Calculated properties

formula  system  method  remark  result
wurtzite AlN alloyed with Ca and Ta at 25% and 12.5% of the cation sites, respectively  zero pressure, one Al₃₀Ca₁₂Ta₆N₄₈ SQS  PBEsol  not checked against measurements  lattice constant a 3.321 Å; lattice constant c 5.157 Å
elementary step CH₂CH* → CH₂C* + H* over the silicon-terminated (021) facet of C49-phase TiSi₂ (axis convention a < c < b)  -  r2SCAN+rVV10//rev-vdW-DF2  not checked against measurements  reaction energy (each species adsorbed separately) 0.17 eV
process Mo(NH)Cl₄(a) → Mo(HCl)NCl₃(a) on a β-Mo₂N(001) slab terminated by Mo/N  -  RPBE//rev-vdW-DF2  this method puts whole depositions too far uphill  reaction energy (each species adsorbed separately) 1.41 eV
C₂H₆ adsorbate on dimerized Si₀.₅Ge₀.₅(100), 2×1 reconstruction, every dimer atom carrying exactly one H  intact molecule, surface coverage 0.82 nm^-2  HSE06-D3//r2SCAN+rVV10  not checked against measurements; one random arrangement of the alloy  adsorption energy (negative if bound) -0.25 eV
bare a-HfO₂  reaction SiMe3(NMe2) → SiMe3* + NMe2* (dissociative adsorption), A_cell = 1.19 nm²  r2SCAN+rVV10  not checked against measurements; one patch of a glass that a learned potential made  adsorption energy before reaction (negative if bound) -1.77 eV; reaction energy (from the separated reactants to the product) -2.39 eV; reaction energy (from the separated reactants to the product, at the best site found) -2.70 eV
gaseous WF5(NCO)  name: pentafluoro(isocyanato)tungsten  ωB97X-D3(BJ)  -  zero-point energy 0.707 eV
aqueous conversion of [VOF(OH)2] (tetrahedral, singlet) to [VO2F(H2O)3] (octahedral, singlet)  reaction balanced with liquid water  ωB97M-V/SMD//B3LYP-D4 with no outer waters  not checked against measurements  standard Gibbs energy change at 25 °C 29.0 kJ/mol
gas-phase reaction MgCp(NMe2) → MgCp + NMe2  -  PBE0-D3(BJ)  -  Mg-N distance to the leaving ligand in the reactant 1.897 Å; total Wiberg-Mayer bond order to the leaving ligand 0.41; relaxed force constant of the bond that breaks 261 N/m; Bader charge on the leaving ligand in the reactant -0.85 e; electronic dissociation energy to unrelaxed fragments 272 kJ/mol
γ''-NbNi₃  at the r2SCAN equilibrium geometry  HSE06  -  ballistic conductance per area (across the (001) plane) 0.418 ×10¹⁵ S/m²; ballistic conductance per area (across the (100) plane) 0.591 ×10¹⁵ S/m²; ballistic conductance per area (across the (110) plane) 0.650 ×10¹⁵ S/m²; ballistic conductance per area (across the (101) plane) 0.563 ×10¹⁵ S/m²; ballistic conductance per area (across the (111) plane) 0.626 ×10¹⁵ S/m²
gaseous Y(EtCp)2  name: bis(ethylcyclopentadienyl)yttrium  PBE0-D3(BJ)//ωB97X-D3(BJ)  not checked against measurements  vertical ionization energy 4.58 eV; adiabatic ionization energy (the cation is rearranged) 4.25 eV; vertical electron affinity 0.27 eV; adiabatic electron affinity 0.36 eV; anion vertical detachment energy 0.36 eV
CH₃CHCH(ads) → CH₃CCH(ads) + H(ads) on Si-terminated Mo₃Si(110)  -  harmonic transition-state theory on RPBE//rev-vdW-DF2  -  log10 of the forward rate constant in s⁻¹ (200 °C) 5.2; log10 of the forward rate constant in s⁻¹ (300 °C) 6.6; log10 of the forward rate constant in s⁻¹ (400 °C) 7.5; log10 of the backward rate constant in s⁻¹ (300 °C, per site at unit coverages) 9.6
amorphous 3:1:1 indium-gallium-zinc oxide  O atom (neighbours Zn at 1.99 Å (which has 3 O), In at 2.07 Å (6 O), In at 2.19 Å (6 O), In at 2.47 Å (7 O); 2.87 Å from the defect) at interstitial H (charge -1; as H on metal; nearest metals Zn at 1.6 Å, Zn at 1.7 Å, In at 2.6 Å, In at 2.7 Å and In at 3.5 Å)  r2SCAN ΔSCF  not checked against measurements; a learned potential made the glass; usually not the lowest form at this charge; includes a lasting rearrangement of the glass; without the cell's charged background, about 0.2 eV higher per unit of positive charge  core-level O 1s binding-energy shift (relative to its element's mean in the defect-free film) -0.57 eV